First-principles data

[RPBE on rescaled r²SCAN geometries] WC (space group #187), V_W–Cl complex, Cl next to 5 W and 5 C, host C displaced off the lattice sites (remark: not checked against measurements; the small cell strains the interstitial, raising its energy): E_b of interstitial Cl to the vacancy (no ZPE, E_b > 0 for attraction) = 6.23 eV, Cl–vacancy binding energy (relative to interstitial Cl, positive for attraction, with r2SCAN ZPE correction) = 6.23 eV
[PBEsol on rescaled r²SCAN geometries] RuTi (space group #221), V_Ru–Cl complex, Cl next to 4 Ti and 1 Ru (remark: not checked against measurements): E_b of interstitial Cl to the vacancy (no ZPE, E_b > 0 for attraction) = 4.61 eV, Cl–vacancy binding energy (relative to interstitial Cl, positive for attraction, with r2SCAN ZPE correction) = 4.64 eV
[RPBE on rescaled r²SCAN geometries] MoSi2 (space group I4/mmm), Cl trapped at a vacancy of Mo, Cl next to 5 Si (remark: not checked against measurements): E_b of interstitial Cl to the vacancy (no ZPE, E_b > 0 for attraction) = 5.32 eV, Cl–vacancy binding energy (relative to interstitial Cl, positive for attraction, with r2SCAN ZPE correction) = 5.34 eV
[PBEsol on rescaled r²SCAN geometries] MoP (space group #187), V_Mo–Cl complex, Cl next to 2 Mo and 6 P (remark: not checked against measurements): E_b of interstitial Cl to the vacancy (no ZPE, E_b > 0 for attraction) = 3.71 eV, Cl–vacancy binding energy (relative to interstitial Cl, positive for attraction, with r2SCAN ZPE correction) = 3.73 eV
[r2SCAN] Hf (space group #194), Cl bound to a monovacancy, Cl next to 5 Hf (remark: not checked against measurements): E_b of interstitial Cl to the vacancy (no ZPE, E_b > 0 for attraction) = 1.13 eV, vacancy trapping energy of interstitial chlorine with zero-point correction (positive when trapping is favorable) = 1.14 eV
[PBEsol on rescaled r²SCAN geometries] V2AlC (space group #194), V_C–Cl complex, Cl next to 6 V (remark: not checked against measurements): E_b of interstitial Cl to the vacancy (no ZPE, E_b > 0 for attraction) = 2.29 eV, Cl–vacancy binding energy (relative to interstitial Cl, positive for attraction, with r2SCAN ZPE correction) = 2.28 eV